Relaxed structures from a DFT study of PtCl2(CO)2 adsorbed on Si-terminated PtSi(011) (axes b < a < c) precovered with 3.8 CH3 per nm²

They can include metastable forms and reference structures, such as a clean host or a free molecule. Learned potentials proposed many of the starting structures, and made any amorphous part.

A slab (C8Cl2H18O2Pt49Si48), relaxed in rev-vdW-DF2 with the first 48 atoms held:
127
Lattice="13.2958 0 0 -5.9615 11.8844 0 0 0 27.5" pbc="T T F"
Si 6.135 1.099 6
Si 12.101 1.52 6
Si 1.321 4.07 6
Si 7.286 4.491 6
Si -3.494 7.041 6
Si 2.472 7.462 6
Si 4.988 10.012 6
Si -2.342 10.433 6
Pt 3.877 0.831 6.859
Pt 8.06 2.352 6.859
Pt -0.938 3.802 6.859
Pt 3.245 5.323 6.859
Pt 7.544 6.773 6.859
Pt -1.569 8.294 6.859
Pt 2.729 9.744 6.859
Pt 6.912 11.265 6.859
Pt 10.164 0.376 7.21
Pt 1.167 1.826 7.21
Pt 5.35 3.347 7.21
Pt 9.648 4.797 7.21
Pt 0.535 6.318 7.21
Pt 4.834 7.768 7.21
Pt -4.279 9.289 7.21
Pt 0.019 10.739 7.21
Si 7.906 0.108 8.069
Si 10.422 2.658 8.069
Si 3.091 3.079 8.069
Si 5.607 5.629 8.069
Si -1.723 6.051 8.069
Si 0.793 8.601 8.069
Si 6.758 9.022 8.069
Si -4.021 11.572 8.069
Si 4.608 0.151 9.099
Si 7.124 2.701 9.099
Si -0.206 3.122 9.099
Si 2.31 5.672 9.099
Si 8.275 6.093 9.099
Si -2.505 8.643 9.099
Si 3.461 9.065 9.099
Si 5.977 11.615 9.099
Pt 0.567 0.984 9.958
Pt 4.866 2.433 9.958
Pt 9.049 3.955 9.958
Pt 0.051 5.405 9.958
Pt 4.234 6.926 9.958
Pt 8.533 8.376 9.958
Pt -0.58 9.897 9.958
Pt 3.719 11.347 9.958
Pt 6.935 0.473 10.261
Pt 11.179 1.954 10.266
Pt 2.126 3.443 10.251
Pt 6.365 4.918 10.254
Pt -2.689 6.416 10.263
Pt 1.554 7.898 10.262
Pt 5.793 9.387 10.273
Pt -3.273 10.868 10.282
Si 2.855 1.294 11.081
Si 8.938 1.638 11.086
Si -1.969 4.269 11.077
Si 4.123 4.614 11.076
Si 6.513 7.235 11.061
Si -0.689 7.587 11.076
Si 1.702 10.212 11.076
Si 7.781 10.559 11.105
Si -0.464 1.194 12.292
Si 5.492 1.617 12.299
Si 8.036 4.158 12.295
Si 0.676 4.598 12.292
Si 3.227 7.141 12.293
Si 9.185 7.561 12.278
Si -1.604 10.1 12.297
Si 4.361 10.546 12.312
Pt 1.54 2.408 13.003
Pt 5.678 3.928 13.047
Pt 10.018 5.358 13.048
Pt 0.38 11.297 13.04
Pt 10.486 0.963 13.073
Pt 7.217 6.336 13.13
Pt 0.876 6.897 13.053
Pt 5.206 8.341 13.061
Pt -3.941 9.856 13.111
Pt 3.553 0.402 13.183
Pt 7.8 1.878 13.157
Pt -1.269 3.37 13.154
Pt 2.998 4.855 13.152
Pt -1.806 7.81 13.156
Pt 2.41 9.315 13.153
Pt 6.677 10.799 13.215
Si 1.281 0.183 14.09
Si 3.786 2.715 14.131
Si 9.754 3.122 14.139
Si -1.021 5.668 14.136
Si 4.947 6.09 14.125
Si 7.466 8.613 14.094
Si 0.143 9.05 14.126
Si 2.623 11.621 14.137
C 0.807 0.759 15.914
C 4.102 2.516 15.978
C 9.414 3.329 15.985
C -0.68 5.412 15.973
C 4.632 6.318 15.973
C -0.169 9.215 15.979
C 2.809 11.406 15.997
H -0.126 4.475 16.134
Cl 7.925 7.994 16.052
H 4.877 1.755 16.15
H 8.993 4.327 16.178
H 3.58 6.108 16.219
H -0.444 10.249 16.224
H 3.233 10.421 16.239
O 0.497 1.847 16.276
H 8.704 2.571 16.344
H 4.871 7.351 16.267
H -0.986 8.555 16.305
H 9.44 0.286 16.415
H 4.441 3.47 16.406
H -0.087 6.249 16.368
H 3.18 2.212 16.495
H 10.357 3.221 16.544
H -1.633 5.36 16.522
H 5.28 5.638 16.546
H 0.747 8.952 16.529
H 1.815 11.494 16.461
Cl 5.93 10.763 17.245
Pt -5.124 11.091 17.219
C -3.3 11.216 17.491
O -2.173 11.306 17.721

A slab (C8Cl2H18O2Pt49Si48), relaxed in rev-vdW-DF2 with the first 48 atoms held:
127
Lattice="13.2958 0 0 -5.9615 11.8844 0 0 0 27.5" pbc="T T F"
Si 6.135 1.099 6
Si 12.101 1.52 6
Si 1.321 4.07 6
Si 7.286 4.491 6
Si -3.494 7.041 6
Si 2.472 7.462 6
Si 4.988 10.012 6
Si -2.342 10.433 6
Pt 3.877 0.831 6.859
Pt 8.06 2.352 6.859
Pt -0.938 3.802 6.859
Pt 3.245 5.323 6.859
Pt 7.544 6.773 6.859
Pt -1.569 8.294 6.859
Pt 2.729 9.744 6.859
Pt 6.912 11.265 6.859
Pt 10.164 0.376 7.21
Pt 1.167 1.826 7.21
Pt 5.35 3.347 7.21
Pt 9.648 4.797 7.21
Pt 0.535 6.318 7.21
Pt 4.834 7.768 7.21
Pt -4.279 9.289 7.21
Pt 0.019 10.739 7.21
Si 7.906 0.108 8.069
Si 10.422 2.658 8.069
Si 3.091 3.079 8.069
Si 5.607 5.629 8.069
Si -1.723 6.051 8.069
Si 0.793 8.601 8.069
Si 6.758 9.022 8.069
Si -4.021 11.572 8.069
Si 4.608 0.151 9.099
Si 7.124 2.701 9.099
Si -0.206 3.122 9.099
Si 2.31 5.672 9.099
Si 8.275 6.093 9.099
Si -2.505 8.643 9.099
Si 3.461 9.065 9.099
Si 5.977 11.615 9.099
Pt 0.567 0.984 9.958
Pt 4.866 2.433 9.958
Pt 9.049 3.955 9.958
Pt 0.051 5.405 9.958
Pt 4.234 6.926 9.958
Pt 8.533 8.376 9.958
Pt -0.58 9.897 9.958
Pt 3.719 11.347 9.958
Pt 6.93 0.47 10.239
Pt -3.267 10.884 10.244
Pt 11.179 1.958 10.25
Pt 2.118 3.445 10.257
Pt 6.362 4.93 10.267
Pt -2.677 6.392 10.274
Pt 1.559 7.901 10.268
Pt 5.795 9.374 10.256
Si 2.845 1.305 11.08
Si 8.919 1.654 11.052
Si 4.118 4.617 11.082
Si 6.518 7.231 11.113
Si -0.683 7.579 11.072
Si 1.707 10.212 11.076
Si 7.765 10.579 11.092
Si -1.943 4.243 11.162
Si -0.483 1.199 12.272
Si 5.473 1.658 12.288
Si 8.013 4.226 12.291
Si 0.685 4.594 12.331
Si 3.215 7.133 12.301
Si 9.187 7.551 12.27
Si -1.567 10.091 12.271
Si 4.323 10.534 12.31
Pt -3.903 9.88 12.92
Pt 10.411 0.987 12.978
Pt 1.53 2.375 13.028
Pt 5.18 8.332 13.037
Pt 0.373 11.328 13.003
Pt 7.763 1.916 13.114
Pt 5.684 3.966 13.08
Pt 10.016 5.373 13.076
Pt 0.875 6.904 13.064
Pt -1.805 7.807 13.14
Pt 3.572 0.4 13.157
Pt 2.996 4.839 13.162
Pt 7.241 6.396 13.248
Pt 2.385 9.321 13.172
Pt 6.595 10.82 13.196
Pt -1.266 3.373 13.304
Si 1.312 0.106 14.07
Si 3.784 2.71 14.136
Si 9.674 3.158 14.116
Si 7.486 8.739 14.058
Si 0.126 9.077 14.127
Si 2.577 11.643 14.11
Si -1.012 5.713 14.184
Si 4.946 6.104 14.157
Cl -0.91 2.277 15.65
C 8.085 9.222 15.832
C 9.223 3.357 15.931
Pt 7.345 11.267 15.868
C 4.098 2.444 15.972
H 8.177 3.7 15.983
C -0.656 5.61 16.026
C 4.567 6.361 15.983
C -0.274 9.343 15.956
C 2.684 11.593 15.985
H 5.016 1.855 16.119
H 0.281 5.06 16.194
H 3.485 6.303 16.174
H -1.305 9.036 16.187
H -0.165 10.409 16.203
H 9.625 0.065 16.332
H 4.93 7.353 16.297
H 7.847 0.354 16.384
H 3.253 1.905 16.425
H 9.867 4.11 16.406
H -0.563 6.625 16.436
H 2.553 10.572 16.366
H 9.329 2.409 16.473
H 4.211 3.412 16.482
H -1.458 5.078 16.556
H 5.079 5.59 16.579
H 0.424 8.765 16.581
O 8.723 8.786 16.721
Cl 5.485 10.045 16.907
C 0.984 0.028 17.363
O 1.658 0.445 18.195

A slab (C8Cl2H18O2Pt49Si48), relaxed in rev-vdW-DF2 with the first 48 atoms held:
127
Lattice="13.2958 0 0 -5.9615 11.8844 0 0 0 27.5" pbc="T T F"
Si 6.135 1.099 6
Si 12.101 1.52 6
Si 1.321 4.07 6
Si 7.286 4.491 6
Si -3.494 7.041 6
Si 2.472 7.462 6
Si 4.988 10.012 6
Si -2.342 10.433 6
Pt 3.877 0.831 6.859
Pt 8.06 2.352 6.859
Pt -0.938 3.802 6.859
Pt 3.245 5.323 6.859
Pt 7.544 6.773 6.859
Pt -1.569 8.294 6.859
Pt 2.729 9.744 6.859
Pt 6.912 11.265 6.859
Pt 10.164 0.376 7.21
Pt 1.167 1.826 7.21
Pt 5.35 3.347 7.21
Pt 9.648 4.797 7.21
Pt 0.535 6.318 7.21
Pt 4.834 7.768 7.21
Pt -4.279 9.289 7.21
Pt 0.019 10.739 7.21
Si 7.906 0.108 8.069
Si 10.422 2.658 8.069
Si 3.091 3.079 8.069
Si 5.607 5.629 8.069
Si -1.723 6.051 8.069
Si 0.793 8.601 8.069
Si 6.758 9.022 8.069
Si -4.021 11.572 8.069
Si 4.608 0.151 9.099
Si 7.124 2.701 9.099
Si -0.206 3.122 9.099
Si 2.31 5.672 9.099
Si 8.275 6.093 9.099
Si -2.505 8.643 9.099
Si 3.461 9.065 9.099
Si 5.977 11.615 9.099
Pt 0.567 0.984 9.958
Pt 4.866 2.433 9.958
Pt 9.049 3.955 9.958
Pt 0.051 5.405 9.958
Pt 4.234 6.926 9.958
Pt 8.533 8.376 9.958
Pt -0.58 9.897 9.958
Pt 3.719 11.347 9.958
Pt 6.93 0.47 10.239
Pt -3.268 10.884 10.244
Pt 11.179 1.958 10.25
Pt 2.117 3.445 10.256
Pt 6.362 4.93 10.267
Pt -2.677 6.391 10.274
Pt 1.559 7.901 10.268
Pt 5.795 9.374 10.256
Si 2.845 1.305 11.08
Si 8.919 1.654 11.052
Si 4.118 4.617 11.082
Si 6.517 7.231 11.113
Si -0.683 7.579 11.071
Si 1.707 10.212 11.077
Si 7.765 10.579 11.092
Si -1.943 4.243 11.162
Si -0.484 1.199 12.272
Si 5.473 1.658 12.288
Si 8.012 4.226 12.292
Si 0.685 4.594 12.332
Si 3.214 7.133 12.301
Si 9.186 7.551 12.27
Si -1.568 10.091 12.271
Si 4.322 10.534 12.31
Pt -3.904 9.879 12.919
Pt 10.41 0.987 12.978
Pt 1.53 2.375 13.027
Pt 5.179 8.331 13.037
Pt 0.373 11.328 13.002
Pt 7.763 1.916 13.114
Pt 5.684 3.966 13.081
Pt 10.016 5.372 13.076
Pt 0.875 6.904 13.064
Pt -1.805 7.807 13.14
Pt 3.572 0.4 13.157
Pt 2.996 4.839 13.162
Pt 7.241 6.395 13.248
Pt 2.384 9.321 13.173
Pt 6.595 10.82 13.196
Pt -1.266 3.373 13.304
Si 1.312 0.106 14.07
Si 3.783 2.711 14.136
Si 9.675 3.157 14.116
Si 7.487 8.739 14.057
Si 0.125 9.078 14.127
Si 2.576 11.643 14.111
Si -1.012 5.713 14.184
Si 4.945 6.104 14.157
Cl -0.903 2.278 15.649
C 8.088 9.22 15.831
C 9.226 3.354 15.933
Pt 7.347 11.265 15.868
C 4.089 2.446 15.974
H 8.174 3.672 15.989
C -0.659 5.611 16.026
C 4.568 6.361 15.983
C -0.278 9.344 15.955
C 2.684 11.596 15.985
H 4.984 1.824 16.125
H 0.293 5.086 16.194
H 3.487 6.288 16.178
H -1.317 9.06 16.179
H -0.145 10.406 16.207
H 9.629 0.053 16.332
H 4.918 7.359 16.294
H 7.857 0.372 16.382
H 3.224 1.941 16.429
H 9.856 4.122 16.401
H -0.595 6.626 16.441
H 2.536 10.578 16.369
H 9.357 2.41 16.477
H 4.237 3.412 16.477
H -1.447 5.054 16.551
H 5.093 5.599 16.58
H 0.403 8.747 16.581
O 8.726 8.784 16.719
Cl 5.486 10.045 16.908
C 0.988 0.025 17.363
O 1.662 0.44 18.195

A slab (C8Cl2H18O2Pt49Si48), relaxed in rev-vdW-DF2 with the first 48 atoms held:
127
Lattice="13.2958 0 0 -5.9615 11.8844 0 0 0 27.5" pbc="T T F"
Si 6.135 1.099 6
Si 12.101 1.52 6
Si 1.321 4.07 6
Si 7.286 4.491 6
Si -3.494 7.041 6
Si 2.472 7.462 6
Si 4.988 10.012 6
Si -2.342 10.433 6
Pt 3.877 0.831 6.859
Pt 8.06 2.352 6.859
Pt -0.938 3.802 6.859
Pt 3.245 5.323 6.859
Pt 7.544 6.773 6.859
Pt -1.569 8.294 6.859
Pt 2.729 9.744 6.859
Pt 6.912 11.265 6.859
Pt 10.164 0.376 7.21
Pt 1.167 1.826 7.21
Pt 5.35 3.347 7.21
Pt 9.648 4.797 7.21
Pt 0.535 6.318 7.21
Pt 4.834 7.768 7.21
Pt -4.279 9.289 7.21
Pt 0.019 10.739 7.21
Si 7.906 0.108 8.069
Si 10.422 2.658 8.069
Si 3.091 3.079 8.069
Si 5.607 5.629 8.069
Si -1.723 6.051 8.069
Si 0.793 8.601 8.069
Si 6.758 9.022 8.069
Si -4.021 11.572 8.069
Si 4.608 0.151 9.099
Si 7.124 2.701 9.099
Si -0.206 3.122 9.099
Si 2.31 5.672 9.099
Si 8.275 6.093 9.099
Si -2.505 8.643 9.099
Si 3.461 9.065 9.099
Si 5.977 11.615 9.099
Pt 0.567 0.984 9.958
Pt 4.866 2.433 9.958
Pt 9.049 3.955 9.958
Pt 0.051 5.405 9.958
Pt 4.234 6.926 9.958
Pt 8.533 8.376 9.958
Pt -0.58 9.897 9.958
Pt 3.719 11.347 9.958
Pt 6.939 0.466 10.277
Pt 11.177 1.958 10.256
Pt 2.124 3.443 10.26
Pt 6.371 4.925 10.27
Pt -2.699 6.412 10.259
Pt 1.55 7.902 10.27
Pt 5.792 9.382 10.261
Pt -3.26 10.871 10.267
Si 2.854 1.298 11.082
Si 8.929 1.649 11.083
Si -1.969 4.27 11.076
Si 4.13 4.608 11.078
Si 6.518 7.236 11.086
Si -0.698 7.583 11.066
Si 1.702 10.208 11.095
Si 7.794 10.553 11.076
Si -0.439 1.183 12.288
Si 5.505 1.618 12.312
Si 8.03 4.153 12.305
Si 0.687 4.596 12.287
Si 3.231 7.136 12.295
Si 9.168 7.561 12.301
Si -1.603 10.118 12.285
Si 4.37 10.524 12.277
Pt 10.515 0.968 13.021
Pt 1.528 2.39 13.043
Pt 5.215 8.325 13.049
Pt 5.678 3.925 13.074
Pt 2.994 4.846 13.142
Pt 10.016 5.354 13.056
Pt 0.88 6.901 13.053
Pt -1.81 7.812 13.146
Pt -3.944 9.87 13.058
Pt 6.675 10.78 13.148
Pt 0.381 11.288 13.099
Pt 3.551 0.408 13.171
Pt 7.825 1.872 13.183
Pt -1.254 3.369 13.15
Pt 7.228 6.335 13.17
Pt 2.424 9.31 13.191
Si 1.281 0.149 14.136
Si 3.77 2.712 14.142
Si 9.785 3.115 14.141
Si -1.017 5.665 14.126
Si 4.947 6.091 14.133
Si 7.463 8.637 14.14
Si 0.132 9.04 14.087
Si 2.689 11.61 14.081
C 3.494 11.196 15.863
C 0.868 0.343 15.964
C 3.937 2.58 16.015
C 9.47 3.287 15.986
C -0.657 5.458 15.968
C 4.517 6.336 15.952
H 3.488 6.716 16.037
C 7.77 8.442 15.994
H -0.201 0.573 16.088
Cl -0.428 9.146 16.109
O 4.66 11.054 16.062
H 8.546 3.857 16.159
H -0.233 4.464 16.169
H 8.816 8.688 16.229
H 3.941 1.533 16.348
H 0.056 6.228 16.294
H 7.573 7.411 16.321
H 1.464 1.154 16.405
H 4.875 3.042 16.351
H 5.195 7.069 16.412
H 9.351 2.298 16.452
H 3.088 3.11 16.476
H 10.312 3.812 16.46
H 4.589 5.386 16.502
H -1.586 5.579 16.544
H 7.105 9.126 16.545
H -4.871 11.293 16.5
Cl 6.766 0.969 16.854
Pt 2.079 11.021 17.277
C 2.91 9.538 18.004
O 3.427 8.622 18.474

A slab (C8Cl2H18O2Pt49Si48), relaxed in rev-vdW-DF2 with the first 48 atoms held:
127
Lattice="13.2958 0 0 -5.9615 11.8844 0 0 0 27.5" pbc="T T F"
Si 6.135 1.099 6
Si 12.101 1.52 6
Si 1.321 4.07 6
Si 7.286 4.491 6
Si -3.494 7.041 6
Si 2.472 7.462 6
Si 4.988 10.012 6
Si -2.342 10.433 6
Pt 3.877 0.831 6.859
Pt 8.06 2.352 6.859
Pt -0.938 3.802 6.859
Pt 3.245 5.323 6.859
Pt 7.544 6.773 6.859
Pt -1.569 8.294 6.859
Pt 2.729 9.744 6.859
Pt 6.912 11.265 6.859
Pt 10.164 0.376 7.21
Pt 1.167 1.826 7.21
Pt 5.35 3.347 7.21
Pt 9.648 4.797 7.21
Pt 0.535 6.318 7.21
Pt 4.834 7.768 7.21
Pt -4.279 9.289 7.21
Pt 0.019 10.739 7.21
Si 7.906 0.108 8.069
Si 10.422 2.658 8.069
Si 3.091 3.079 8.069
Si 5.607 5.629 8.069
Si -1.723 6.051 8.069
Si 0.793 8.601 8.069
Si 6.758 9.022 8.069
Si -4.021 11.572 8.069
Si 4.608 0.151 9.099
Si 7.124 2.701 9.099
Si -0.206 3.122 9.099
Si 2.31 5.672 9.099
Si 8.275 6.093 9.099
Si -2.505 8.643 9.099
Si 3.461 9.065 9.099
Si 5.977 11.615 9.099
Pt 0.567 0.984 9.958
Pt 4.866 2.433 9.958
Pt 9.049 3.955 9.958
Pt 0.051 5.405 9.958
Pt 4.234 6.926 9.958
Pt 8.533 8.376 9.958
Pt -0.58 9.897 9.958
Pt 3.719 11.347 9.958
Pt 6.94 0.476 10.267
Pt 11.181 1.961 10.269
Pt 2.127 3.443 10.27
Pt 6.371 4.928 10.264
Pt -2.692 6.417 10.263
Pt 1.543 7.906 10.255
Pt 5.799 9.382 10.256
Pt -3.26 10.872 10.268
Si 2.851 1.298 11.077
Si 8.935 1.647 11.084
Si -1.965 4.273 11.086
Si 4.129 4.614 11.078
Si 6.523 7.237 11.114
Si -0.695 7.587 11.109
Si 1.678 10.214 11.092
Si 7.802 10.538 11.093
Si -0.453 1.2 12.298
Si 5.512 1.626 12.297
Si 8.035 4.182 12.306
Si 0.696 4.58 12.293
Si 3.229 7.126 12.284
Si 9.187 7.576 12.295
Si -1.579 10.111 12.29
Si 4.349 10.551 12.292
Pt 0.893 6.888 13.014
Pt 5.188 8.345 13.024
Pt 10.499 0.969 13.067
Pt 1.537 2.384 13.067
Pt 5.695 3.938 13.064
Pt 10.024 5.372 13.051
Pt -3.924 9.877 13.084
Pt 0.389 11.318 13.1
Pt 3.568 0.403 13.151
Pt 7.819 1.888 13.166
Pt -1.258 3.381 13.17
Pt 3.013 4.836 13.16
Pt 7.239 6.361 13.215
Pt -1.806 7.835 13.203
Pt 2.399 9.308 13.153
Pt 6.664 10.781 13.154
Si 1.288 0.147 14.113
Si 3.8 2.696 14.131
Si 9.766 3.128 14.139
Si -1.013 5.69 14.13
Si 4.961 6.095 14.13
Si 7.47 8.64 14.146
Si 0.129 9.053 14.15
Si 2.648 11.62 14.131
C 0.889 0.304 15.952
C 4.163 2.452 15.973
C 9.393 3.35 15.979
C -0.646 5.511 15.964
C 4.597 6.342 15.963
C 3.005 11.316 15.958
H -0.091 0.786 16.09
H 0.145 4.767 16.133
H 3.584 6.75 16.096
H 3.864 10.636 16.058
H 5.237 2.602 16.161
H 8.996 4.36 16.156
H 3.895 1.433 16.288
H 8.65 2.616 16.323
H 1.655 0.925 16.441
H -0.311 6.48 16.364
H 5.328 7.045 16.39
H 2.128 10.855 16.437
H -5.089 11.188 16.413
H 9.208 0.376 16.468
H -1.547 5.193 16.509
H 4.663 5.384 16.502
H 3.586 3.184 16.561
H 10.319 3.22 16.562
Cl 1.904 4.446 18.615
Cl -0.944 2.794 18.666
Pt 1.264 2.283 19.089
C 0.632 0.54 19.438
C 3.091 1.967 19.424
O 4.201 1.796 19.63
O 7.563 11.376 19.642

A slab (C8Cl2H18O2Pt49Si48), relaxed in rev-vdW-DF2 with the first 48 atoms held:
127
Lattice="13.2958 0 0 -5.9615 11.8844 0 0 0 27.5" pbc="T T F"
Si 6.135 1.099 6
Si 12.101 1.52 6
Si 1.321 4.07 6
Si 7.286 4.491 6
Si -3.494 7.041 6
Si 2.472 7.462 6
Si 4.988 10.012 6
Si -2.342 10.433 6
Pt 3.877 0.831 6.859
Pt 8.06 2.352 6.859
Pt -0.938 3.802 6.859
Pt 3.245 5.323 6.859
Pt 7.544 6.773 6.859
Pt -1.569 8.294 6.859
Pt 2.729 9.744 6.859
Pt 6.912 11.265 6.859
Pt 10.164 0.376 7.21
Pt 1.167 1.826 7.21
Pt 5.35 3.347 7.21
Pt 9.648 4.797 7.21
Pt 0.535 6.318 7.21
Pt 4.834 7.768 7.21
Pt -4.279 9.289 7.21
Pt 0.019 10.739 7.21
Si 7.906 0.108 8.069
Si 10.422 2.658 8.069
Si 3.091 3.079 8.069
Si 5.607 5.629 8.069
Si -1.723 6.051 8.069
Si 0.793 8.601 8.069
Si 6.758 9.022 8.069
Si -4.021 11.572 8.069
Si 4.608 0.151 9.099
Si 7.124 2.701 9.099
Si -0.206 3.122 9.099
Si 2.31 5.672 9.099
Si 8.275 6.093 9.099
Si -2.505 8.643 9.099
Si 3.461 9.065 9.099
Si 5.977 11.615 9.099
Pt 0.567 0.984 9.958
Pt 4.866 2.433 9.958
Pt 9.049 3.955 9.958
Pt 0.051 5.405 9.958
Pt 4.234 6.926 9.958
Pt 8.533 8.376 9.958
Pt -0.58 9.897 9.958
Pt 3.719 11.347 9.958
Pt 2.108 3.442 10.237
Pt 5.789 9.4 10.238
Pt 6.958 0.443 10.303
Pt 11.19 1.958 10.269
Pt 6.339 4.942 10.273
Pt -2.663 6.395 10.251
Pt 1.54 7.884 10.261
Pt -3.268 10.874 10.255
Si 2.852 1.306 11.054
Si 8.945 1.651 11.069
Si 4.083 4.618 11.141
Si 6.501 7.253 11.073
Si -0.701 7.607 11.067
Si 1.719 10.176 11.15
Si 7.775 10.581 11.078
Si -1.911 4.243 11.178
Si -0.462 1.272 12.33
Si 5.533 1.601 12.268
Si 8.06 4.174 12.253
Si 0.737 4.619 12.316
Si 3.272 7.179 12.261
Si 9.153 7.611 12.258
Si -1.591 10.143 12.255
Si 4.395 10.602 12.301
Pt 1.575 2.404 12.995
Pt 5.735 3.926 13.024
Pt 10.005 5.408 12.99
Pt 0.962 6.982 13.012
Pt 5.283 8.381 13.009
Pt -3.956 9.92 13.019
Pt 3.572 0.411 13.131
Pt 10.5 1.034 13.055
Pt 7.807 1.894 13.139
Pt 7.262 6.35 13.139
Pt -1.869 7.888 13.117
Pt 6.673 10.856 13.176
Pt 0.369 11.292 13.179
Pt 3.075 4.877 13.289
Pt 2.502 9.402 13.25
Pt -1.195 3.463 13.476
Si -1.026 5.814 14.048
Si 1.315 0.166 14.131
Si 3.872 2.664 14.105
Si 9.739 3.219 14.12
Si 5.043 6.134 14.077
Si 7.492 8.7 14.119
Si 0.078 9.031 14.121
Si 2.638 11.713 14.188
C -0.811 2.939 15.556
Cl 3.408 8.518 15.649
H 12.265 1.875 15.701
H 0.247 3.155 15.742
Cl 2.265 5.155 15.843
Pt 0.994 7.46 15.755
C 4.284 2.431 15.927
C 9.258 3.497 15.922
C -0.719 6.294 15.882
C 7.783 8.37 15.95
C 1.164 0.23 16.014
H 5.095 1.691 16.008
H 8.164 3.576 15.998
H 8.675 7.74 16.086
C 2.864 11.682 16.055
H -1.424 3.542 16.233
H 9.708 4.436 16.282
H 3.895 11.429 16.34
H 8.574 0.797 16.438
H 1.302 1.252 16.391
H 4.613 3.388 16.359
H 6.908 7.852 16.371
H -4.011 11.468 16.435
H -5.777 11.75 16.353
H 3.413 2.071 16.491
H 7.932 9.317 16.488
H 2.187 10.945 16.507
H 9.606 2.674 16.562
O -1.286 6.054 16.903
C 0.815 8.201 17.488
O 0.675 8.753 18.484

A slab (C6H18Pt48Si48), relaxed in rev-vdW-DF2 with the first 48 atoms held:
120
Lattice="13.2958 0 0 -5.9615 11.8844 0 0 0 27.5" pbc="T T F"
Si 6.135 1.099 6
Si 12.101 1.52 6
Si 1.321 4.07 6
Si 7.286 4.491 6
Si -3.494 7.041 6
Si 2.472 7.462 6
Si 4.988 10.012 6
Si -2.342 10.433 6
Pt 3.877 0.831 6.859
Pt 8.06 2.352 6.859
Pt -0.938 3.802 6.859
Pt 3.245 5.323 6.859
Pt 7.544 6.773 6.859
Pt -1.569 8.294 6.859
Pt 2.729 9.744 6.859
Pt 6.912 11.265 6.859
Pt 10.164 0.376 7.21
Pt 1.167 1.826 7.21
Pt 5.35 3.347 7.21
Pt 9.648 4.797 7.21
Pt 0.535 6.318 7.21
Pt 4.834 7.768 7.21
Pt -4.279 9.289 7.21
Pt 0.019 10.739 7.21
Si 7.906 0.108 8.069
Si 10.422 2.658 8.069
Si 3.091 3.079 8.069
Si 5.607 5.629 8.069
Si -1.723 6.051 8.069
Si 0.793 8.601 8.069
Si 6.758 9.022 8.069
Si -4.021 11.572 8.069
Si 4.608 0.151 9.099
Si 7.124 2.701 9.099
Si -0.206 3.122 9.099
Si 2.31 5.672 9.099
Si 8.275 6.093 9.099
Si -2.505 8.643 9.099
Si 3.461 9.065 9.099
Si 5.977 11.615 9.099
Pt 0.567 0.984 9.958
Pt 4.866 2.433 9.958
Pt 9.049 3.955 9.958
Pt 0.051 5.405 9.958
Pt 4.234 6.926 9.958
Pt 8.533 8.376 9.958
Pt -0.58 9.897 9.958
Pt 3.719 11.347 9.958
Pt 6.94 0.468 10.254
Pt 11.188 1.956 10.27
Pt 2.119 3.449 10.259
Pt 6.358 4.937 10.252
Pt -2.665 6.396 10.256
Pt 1.548 7.903 10.258
Pt 5.794 9.391 10.268
Pt -3.263 10.879 10.262
Si 2.849 1.306 11.073
Si 8.934 1.651 11.057
Si 4.117 4.618 11.104
Si 6.493 7.245 11.091
Si -0.686 7.575 11.11
Si 1.681 10.207 11.095
Si 7.782 10.572 11.088
Si -1.929 4.249 11.19
Si -0.47 1.236 12.32
Si 5.515 1.619 12.286
Si 8.047 4.182 12.263
Si 0.69 4.587 12.316
Si 3.245 7.135 12.289
Si 9.165 7.592 12.289
Si -1.58 10.123 12.279
Si 4.365 10.526 12.298
Pt 10.48 0.965 13.024
Pt 1.544 2.389 13.023
Pt 5.718 3.925 13.007
Pt 10.009 5.408 13.022
Pt 0.898 6.908 13.011
Pt -3.945 9.898 13.027
Pt 3.571 0.409 13.145
Pt 7.824 1.887 13.142
Pt 5.204 8.35 13.101
Pt 0.395 11.321 13.079
Pt 3.015 4.848 13.2
Pt 7.213 6.351 13.156
Pt -1.83 7.861 13.174
Pt 2.41 9.311 13.156
Pt 6.663 10.818 13.178
Pt -1.235 3.398 13.449
Si 1.312 0.143 14.129
Si 3.818 2.709 14.118
Si 9.724 3.18 14.11
Si 4.944 6.076 14.144
Si 7.468 8.668 14.125
Si 2.644 11.619 14.117
Si -1.01 5.774 14.153
Si 0.134 9.08 14.181
C -0.831 2.907 15.542
H 12.236 1.85 15.718
H 0.233 3.105 15.712
C 4.226 2.513 15.95
C 9.241 3.425 15.918
C 1.141 0.193 16.013
H 8.15 3.55 15.981
C 7.819 8.356 15.951
C 2.969 11.339 15.953
H 5.08 1.828 16.066
H 8.763 7.801 16.061
H 3.913 10.789 16.084
H -1.426 3.533 16.216
H 9.724 4.327 16.321
H -5.813 11.738 16.339
H 1.305 1.206 16.404
H 4.491 3.494 16.371
H 7.001 7.761 16.386
H 2.15 10.747 16.389
H -4.056 11.404 16.432
H 9 0.415 16.483
H 3.37 2.104 16.504
H 9.536 2.559 16.53
H 7.903 9.306 16.496
